trigonal CdMgSSe [No. 156] by r2SCAN+rVV10 -> calculated min. direct gap 2.227 eV